PBEsol ΔSCF on r2SCAN+rVV10 geometries run on bare α-Al2O3(0001), surface Al atom (bonded to 3 O, and to I of the adsorbate; 0.3 Å above the adsorbate-free surface's top heavy atom) beside intact adsorbed SiH2I2, coverage 0.73 per nm² (remark: its lab check passed, but had no case like this; at best metastable, as a reacted form is lower) finished: core-level Al 2p3/2 binding-energy shift (relative to the substrate's own line) = 0.21 eV